Simulation summary

We ran r2SCAN+rVV10 on RbAu2As (Cmcm) and found that its conduction-band effective mass is 0.21 m_e.
When RbErSeS (R3m) is calculated with r2SCAN+rVV10, the conduction-band effective mass is 0.51 m_e.
We ran r2SCAN meta-GGA on Ac2AsH2Cl (P-3m1) and found that its conduction-band effective mass is 0.40 m_e.
When TlPbPO4 (P21/m) is calculated with r2SCAN+rVV10, the conduction-band effective mass is 0.53 m_e.
When Cs2Cr4O13 (P21/c) is calculated with r2SCAN meta-GGA, the conduction-band effective mass is 48.00 m_e.
We ran r2SCAN meta-GGA on Mg2NbN3 (Cmc21) and found that its conduction-band effective mass is 0.99 m_e.
When RbK2AlF6 (P21/c) is calculated with r2SCAN meta-GGA, the conduction-band effective mass is 0.55 m_e.
When C14H14ClN3O2 (P21) is calculated with r2SCAN+rVV10, the conduction-band effective mass is 4.50 m_e.
We ran r2SCAN meta-GGA on BaAsO2Cl (Cmcm) and found that its conduction-band effective mass is 1.00 m_e.
We ran r2SCAN+rVV10 on ZrMo2O8 (C2/m) and found that its conduction-band effective mass is 1.10 m_e.
We ran r2SCAN meta-GGA on KCuAsO4 (I-4) and found that its conduction-band effective mass is 24.00 m_e.
We ran r2SCAN meta-GGA on Li2Cu3SbO8 (R-3) and found that its conduction-band effective mass is 2.80 m_e.
We ran r2SCAN meta-GGA on Rb2ThO3 (C2/m) and found that its conduction-band effective mass is 0.50 m_e.
When CrTeI (P3m1) is calculated with r2SCAN+rVV10, the conduction-band effective mass is 0.75 m_e.
When RbTlS2 (I4/mcm) is calculated with r2SCAN+rVV10, the conduction-band effective mass is 0.40 m_e.
We ran r2SCAN meta-GGA on glaserite-type K1.5Na0.5CrO4 and found that its conduction-band effective mass is 8.20 m_e.
When LiThAsO (P4/nmm) is calculated with r2SCAN meta-GGA, the conduction-band effective mass is 0.42 m_e.
When Cs2PrBiS4 (P2/m) is calculated with r2SCAN+rVV10, the conduction-band effective mass is 0.43 m_e.
When CsCa(N3)3·H2O (P-1) is calculated with r2SCAN meta-GGA, the conduction-band effective mass is 2.40 m_e.
When Tl2PuI4Br2 (C2/m) is calculated with r2SCAN+rVV10, the conduction-band effective mass is 7.50 m_e.
We ran r2SCAN+U on YbCo4O8 (C2/m) and found that its conduction-band effective mass is 37.00 m_e.
When RaZn(CO3)F2 (P63/m) is calculated with r2SCAN meta-GGA, the conduction-band effective mass is 0.50 m_e.
When ErCoH6 (R-3m) is calculated with r2SCAN meta-GGA, the conduction-band effective mass is 0.67 m_e.
When BaPdF5 (P-1) is calculated with r2SCAN meta-GGA, the conduction-band effective mass is 3.70 m_e.